According to r2SCAN with HSE06 band edges, Al substituting for B in YMoB4 (Pbam) (Wyckoff position 4h (0.21, 0.81, 0.5), at the chemical potential limit most favourable to the defect) has a ΔE_f(q = +2) with the Fermi energy at the VBM of 3.19 eV, a ΔE_f(q = +1) with the Fermi energy at the VBM of 2.61 eV and a ΔE_f(q = 0) with the Fermi energy at the VBM of 2.28 eV.
According to DFT-HSE06, a defect pair of H at an interstitial site and B substituting for Si in quartz (silica) (P3_221) (remark: B_Si–H_i(-2) is lower with its parts further apart; the host may rearrange around B_Si–H_i(-2)) has a charge-state transition level (0/-2) referenced to the VBM of 6.87 eV and a charge-state transition level (0/-2) under the CBM of 0.91 eV.
According to DFT-r2SCAN, the (103) surface of LuCoC (P42/mmc) (ending in half a plane of Co over Lu) has an isotropic surface stress f (tensile positive) of 0.7 N/m.
At the r2SCAN with HSE06 band edges level, Cr substituting for Ti in Ba2Ti4O9F2 (C2/m) (Wyckoff position 4i (0.17, 0, 0.23)) (remark: further charges may be stable) shows a PL FWHM (300 K, electron capture, initial charge +1) of 0.68 eV.
At the r2SCAN with HSE06 band edges level, La on Sr's site in SrWO4 (P4/nbm) (remark: further charges may be stable) shows an E_ZPL (hole capture, initial charge 0) of 4.24 eV, a lattice reorganization energy λ (h⁺ capture, initial q = 0) of 1.02 eV, an average phonon energy for hole capture in charge state 0 of 82 meV, a HR factor S, lower limit (h⁺ capture, charge state 0) of 12.4, a classical activation energy for non-radiative capture of a hole by the defect with charge 0 of 2.53 eV and a PL peak position for radiative hole capture by the 0 charge state of 3.22 eV.
According to r2SCAN with HSE06 band edges, interstitial N in wurtzite ZnO (P63mc) (remark: further charges may be stable) has a luminescence band width at 300 K for capture of a hole by the defect with charge 0 of 0.65 eV.
According to r2SCAN+rVV10, C4H4O4Pb (P2_1/c) has an energy per unit area required to peel a layer from the bulk of 15.2 meV Å⁻², an exfoliation energy E_exf of 17 meV atom⁻¹, an IE (monolayer) of 5.99 eV and an electron affinity (EA) of a single layer of 2.16 eV.
At the DFT-r2SCAN level, a defect pair of H at an interstitial site and an O vacancy in B1 magnesium oxide (remark: the atom fills the vacancy) shows a charge-state transition level (+3/+1) referenced to the VBM of -0.08 eV.
At the CCSD(T) embedded in RPA+ level, interstitial F diffusion in lanthanum aluminate (rhombohedral, 1+ charge state) (remark: r2SCAN's barrier changed by +0.34 eV from the smaller supercell to the larger, so it may not be converged in the cell's size; At the highest saddle the closed shell isn't the lowest electronic state; r2SCAN's value in the smaller cell, where this and the later corrections are taken, differs from the larger cell's by 0.42 eV; In earlier runs, with structures that HSE06 relaxed itself, its barrier was 2.61 eV, so r2SCAN's may not suit this or the later methods; The program warned of gap_may_close; A doubles amplitude reaches 0.17, so one determinant may be a poor start; this method missed its lab check) shows a diffusion barrier in the (0 0 1) plane of 2.88 eV.
At the r2SCAN+U level, the Ca3Mn2O6(0 0 1) surface (I4/mmm) (terminated by O over Ca) shows a magnetization integrated within the sphere around each topmost Mn atom of 3.03 Bohr magnetons.
According to DFT-HSE06, the AgPdZr2F11(1 1 -1) surface (C2/m) (terminated by F over F, from the bulk band edges) has an E_vac − E_CBM of 5.5 eV.
At the DFT-r2SCAN level, a dilute Nb dopant in Ca2Zn15Ga2 (R-3m) (remark: it replaces Ga) shows a dissolution enthalpy under solute-saturated conditions of 1.45 eV and a volume change of 4.6 Å³ per solute atom.
According to r2SCAN with HSE06 band edges, Tb on Zr's site in Zr2WO4(PO4)2 (Pbcn) (in the growth that favours it most) (remark: further charges may be stable) has a ΔE_f(q = 0) with the Fermi energy at the VBM of 2.39 eV and a ΔE_f(q = -1) with the Fermi energy at the VBM of 4.02 eV.
At the r2SCAN with HSE06 band edges level, K vacancy in KTaS5 (P21/c) (site 4e at 0.35 0.64 0.93) (remark: further charges may be stable) shows a charge-state transition level (+1/-1) referenced to the VBM of 0.53 eV and a charge-state transition level (+1/-1) under the CBM of 1.89 eV.
At the DFT-HSE06 level, a random alloy of AlNb0.65Ta0.35O4 (C2/m) shows a conduction band edge near k = (0.45, 0, 0.31) relative to the VBM of 5.24 eV, a conduction band edge near k = (0.83, 0, −0.17) relative to the VBM of 5.32 eV, a conduction band edge near k = (0.03, 0.43, 0.48) relative to the VBM of 5.53 eV and a conduction band edge near k = (0.11, 0.42, −0.3) relative to the VBM of 5.56 eV.
At the DFT-r2SCAN level, the La6SbO12(21-31) surface (R-3) (terminated by O over O and 2 O) shows an isotropic surface stress f (tensile positive) of 1.1 N/m.
According to r2SCAN+U, the (0001) surface of Sr2La2CoW2O12 (R-3m) (ending in Sr over 3 O) has a shift of the outer Sr atoms toward the vacuum, relative to the slab midplane of -0.35 Å.
At the DFT-HSE06 level, the strontium nitride bromide(0001) surface (R-3m) (terminated by a half layer of Br over Sr, from the bulk band edges) shows an ionization potential (IP) of 5.7 eV.
According to DFT-r2SCAN, the La2Fe2O7(3 3 1) surface (Fd-3m) (terminated by 2 O over O, LaFe3, O, 2 O, 2 O and La3FeO2) has an electron work function of 4.6 eV.
According to DFT-r2SCAN, the (10-11) surface of Sc2BiSe (R-3m) (ending in half a plane of Se over Sc) has a shift of the outer Se atoms toward the vacuum, relative to the slab midplane of -0.12 Å.
According to r2SCAN with HSE06 band edges, a Pb vacancy in lead hydroxyiodide (Pnma) has a number of unpaired spins in charge state -1 of 1 and a number of unpaired spins in charge state -2 of 0.00.
According to r2SCAN with HSE06 band edges, O substituting for N in calcium thiocyanate (C2/c) has a number of unpaired spins in charge state +1 of 0.00, a number of unpaired spins in charge state -1 of 0.00 and a number of unpaired spins in charge state -2 of 1.
At the DFT-r2SCAN level, the Ca6InO8(1 1 1) surface (Fm-3m) (terminated by O over 3 Ca) shows an electron work function of 3.8 eV.
According to DFT-r2SCAN, interstitial Li diffusion in aluminum nitride (P6_3mc) (wurtzite, 1+ charge state) has a migration barrier height along [0 0 1] of 1.44 eV and an upper bound for the barrier height of long-range 3-D migration of 1.79 eV.
According to DFT-r2SCAN, the NbMo4(4 0 -1) surface (C2/m) (terminated by NbMo4 over NbMo4) has a shift of the outer Mo atoms toward the vacuum, relative to the slab midplane of -0.11 Å and a shift of the outer Nb atoms toward the vacuum, relative to the slab midplane of 0.03 Å.
According to DFT-HSE06, the (10-10) surface of AgZnScF6 (P-31c) (ending in half a plane of Ag2F4 over ZnSc, from the bulk band edges) has an ionization potential (IP) of 7.8 eV.
At the DFT-HSE06 level, B substituting for Be in wurtzite beryllium oxide (P6_3mc) shows a metastable charge-state transition level (-2/-3) referenced to the VBM of 7.97 eV and a metastable charge-state transition level (-2/-3) under the CBM of 1.61 eV.
According to r2SCAN with HSE06 band edges, antisite Tl on the S sublattice in Tl3BS3 (P2_1/m) (Wyck. 2e, frac. coords [0.33, 0.25, 0.57]) (remark: further charges may be stable) has a charge-state transition level (+3/+1) referenced to the VBM of 1.03 eV, a charge-state transition level (+3/+1) under the CBM of 0.73 eV, a charge-state transition level (+1/-1) referenced to the VBM of 1.53 eV and a charge-state transition level (+1/-1) under the CBM of 0.23 eV.
At the r2SCAN+U level, a (01-12) slab of barium hexafluoronickelate(IV) (R-3m) (terminated by F over 2 F) shows a height of occupied surface states above the valence-band maximum (VBM) of 0.65 eV, an unoccupied surface-state position below the conduction band edge of 0.18 eV and an isotropic surface stress f (tensile positive) of 1.0 N/m.
At the DFT-r2SCAN level, the ZrCuSiAs-type LaZnAsO(1 0 1) surface (terminated by La over ZnO) shows a calculated surface band gap of 0.88 eV.
At the r2SCAN with HSE06 band edges level, an Ag vacancy in 3R-silver indium oxide shows a charge-state transition level (0/-1) referenced to the VBM of 0.10 eV and a charge-state transition level (0/-1) under the CBM of 1.52 eV.
According to DFT-r2SCAN, the alpha-calcium borohydride(1 1 1) surface (Fddd) (terminated by a half layer of H over H) has an isotropic surface stress f (tensile positive) of 0.3 N/m.